DFT results

Ru(C2H5)Cp(CO)2 adsorbed on Ru(10-15) by optB88-vdW//rev-vdW-DF2 (remark: the same calculation in rev-vdW-DF2 missed its lab check on binding energies) -> adsorption Gibbs free energy ΔG<sub>ads</sub>(T, p) at T = 200 °C and p = 10 Pa, harmonic approximation -1.90 eV, adsorption Gibbs free energy ΔG<sub>ads</sub>(T, p) at T = 300 °C and p = 10 Pa, harmonic approximation -1.58 eV, adsorption Gibbs free energy ΔG<sub>ads</sub>(T, p) at T = 400 °C and p = 10 Pa, harmonic approximation -1.26 eV
a-InGaZnO<sub>4</sub>, O atom (bonded to 1 In and 2 Ga; 2.86 Å from the defect) at an O vacancy holding one H (charge -1; as H on metal; the missing O was bonded to 1 In and 2 Ga; nearest metals Ga at 1.5 Å, Zn at 1.6 Å, Zn at 2.3 Å, Ga at 2.5 Å and Ga at 3.0 Å) by r2SCAN (remark: such values missed their lab check; a learned potential made the glass; metals trap two of the electrons, and in HSE06 such forms are almost never as stable as charge +1) -> nuclear quadrupole coupling constant C_Q of ¹⁷O 6.08 MHz, electric field gradient asymmetry parameter 0.09
Si0.5Ge0.5(100)-(2×1), with one H on each dimer atom, etch step (*Ge)2(*SiH)GeH + HF(g) + H2O(g) → (*Ge)2(*SiH)GeF + H2(g) + H2O(g) (HF replacing H, with H2O as the proton's relay), 1.22 nm² cell by r2SCAN+rVV10 (remark: one random arrangement of the alloy) -> zero-point energy contribution to the activation energy from the adsorbed state -0.11 eV, ZPE correction to E<sub>TS</sub> (referenced to separated reactants) 0.05 eV, zero-point correction to the joint adsorption energy of both molecules before they react 0.17 eV, zero-point energy correction to the reaction energy, from separated reactants to separated products -0.12 eV
Rh atom occupying an W site in amorphous WSi<sub>2</sub>, average over sites by PBEsol on r2SCAN geometries (remark: not checked against measurements; a learned potential made the glass) -> substitution energy relative to bulk Rh and bulk W -0.85 eV
the aqueous cleavage of the Si-N bond of Si(OH)3-NHCH3 (a cluster model of SiCN) by OH⁻, 3 further explicit waters, etchant at 1 mol/L, an alternative to the lowest path found, associative path by r2SCAN-D4/SMD//B3LYP-D4 (remark: this method missed its lab check; ωB97M-V's Si-N barriers are far below those from measured etch rates) -> effective activation Gibbs energy at 25 °C (maximum rise above the lowest preceding minimum, reactants included) 49.0 kJ/mol
AlH2Cp adsorbed on Al-terminated Al3Ti(110) by RPBE//rev-vdW-DF2 (remark: the same calculation in rev-vdW-DF2 missed its lab check) -> formation energy (against AlH2Cp(g)) -1.33 eV, E<sub>f</sub> [reference phases: Al(s), CH<sub>4</sub>(g), H<sub>2</sub>(g)] 5.83 eV
HCl-mediated Si–N bond cleavage in the Si(NH<sub>2</sub>)<sub>3</sub>-N(SiH<sub>3</sub>)<sub>2</sub> cluster model of SiN_x in water, direct reaction with 1 M pre-associated etchant without forming an adduct, 3 extra explicit solvent waters by B3LYP-D4/C-PCM (remark: this method missed its lab check; probably overstates the barrier, as another protonated group would leave first; ωB97M-V's Si-N barriers are far below those from measured etch rates) -> free energy difference at 25 °C between the two points that fix the ωB97M-V barrier (upper minus lower) 153.0 kJ/mol
gas-phase dissociative ionization e⁻ + Ru(CO)3(py) → Ru(CO)2(py)⁺ + CO + 2 e⁻, py: pyridine by ωB97M-V//ωB97X-D3(BJ) (remark: not checked against measurements; far from the other functionals) -> 0 K thermochemical limit for the reaction 7.58 eV